Computed values

Q: What does r²SCAN+rVV10 give for a free-standing (010) film of 2 cation layers cut from polar orthorhombic (Pca21) HfO2 (polar axis c, in-plane lattice relaxed, with areas as cut, bare) (remark: not checked against measurements; the film left that phase as it relaxed, and what it became depends on the search)?
A: The cation interlayer distance d_1,2, counted from the surface and averaged over the two sides of the slab is 2.092 Å.